Simulation summary

According to LAK + Landauer transport, C interstitial at an asymmetric CSL boundary in bcc Mo, Σ = 17, θ = 61.9°, boundary planes (1 -5 5)/(-7 -1 1) (number 48 of 64 candidate sites, most stable first, ranked by a machine-learned force field, solute areal density 0.71 nm⁻²) (remark: the same calculation in r2SCAN missed its lab check on pure metals' clean boundaries) has an excess specific resistance relative to the clean boundary of 0.053 fΩ m², a RA of 1.08 fΩ m², an average electron reflection coefficient, incident from the (1 -5 5) grain of 54.3 %, an average electron reflection coefficient, incident from the (-7 -1 1) grain of 57.0 % and a Landauer conductance per unit area of 0.5162 ×10¹⁵ S/m².
According to r²SCAN + Landauer transport, interstitial O at the Σ7 (321)[-111] symmetric tilt grain boundary in CsCl-type NiAl (solute coverage of 1.09 nm⁻²) (remark: this method missed its lab check on pure metals' clean boundaries; the solute changed the boundary's structure; may not be converged) has an excess specific resistance relative to the clean boundary of -0.093 fΩ m², a RA of 0.647 fΩ m², a mean electron reflectivity of 40.3 % and a Landauer conductance per unit area of 0.6230 ×10¹⁵ S/m².
At the r²SCAN + Landauer transport level, C at the Σ5 (310)[001] symmetric tilt grain boundary in fcc Rh (interstitial, 4.38 solute atoms per nm²) (remark: this method missed its lab check on pure metals' clean boundaries; the solute changed the boundary's structure; may not be converged) shows an excess specific resistance relative to the clean boundary of 0.091 fΩ m², a RA of 0.616 fΩ m², a mean electron reflectivity of 59.3 % and a Landauer conductance per unit area of 0.9627 ×10¹⁵ S/m².
At the PBEsol + Landauer transport level, W at the (10-12)[1-210] symmetric tilt grain boundary in hcp Ru (on Ru sites, solute coverage 2.92 atoms/nm²) (remark: the same calculation in r2SCAN missed its lab check on pure metals' clean boundaries; may not be converged) shows an excess specific resistance relative to the clean boundary of -0.004 fΩ m², a RA of 0.540 fΩ m², a mean electron reflectivity of 48.3 % and a Landauer conductance per unit area of 0.8942 ×10¹⁵ S/m².
According to PBEsol + SOC + Landauer transport, Si at the Σ3(111)[1-10] coherent twin boundary in fcc Ir (on Ir sites, solute coverage 3.12 atoms/nm²) (remark: the same calculation in r2SCAN missed its lab check on pure metals' clean boundaries; may not be converged) has an excess specific resistance relative to the clean boundary of 0.276 fΩ m², a RA of 0.414 fΩ m², a mean electron reflectivity of 42.9 % and a Landauer conductance per unit area of 1.036 ×10¹⁵ S/m².
At the r²SCAN + Landauer transport level, N interstitial at the asymmetric Σ75 (3 -4 0)/(2 -11 10) grain boundary in fcc Cu (misorientation 52.2°) (number 30 of 90 candidate sites, most stable first, ranked by a machine-learned force field, solute areal density 1.04 nm⁻²) (remark: this method missed its lab check on pure metals' clean boundaries) shows an excess specific resistance relative to the clean boundary of 0.122 fΩ m², a RA of 0.318 fΩ m², a mean electron reflectivity of 27.1 % and a Landauer conductance per unit area of 0.8517 ×10¹⁵ S/m².
At the r²SCAN + Landauer transport level, chlorine replacing aluminum at a Σ5 (310)[001] symmetrical tilt boundary in CsCl-structured RuAl (solute coverage of 3.55 nm⁻²) (remark: this method missed its lab check on pure metals' clean boundaries; the functionals differ widely on the added resistance; may not be converged) shows an excess specific resistance relative to the clean boundary of 0.13 fΩ m², a RA of 2.51 fΩ m², a mean electron reflectivity of 76.6 % and a Landauer conductance per unit area of 0.3054 ×10¹⁵ S/m².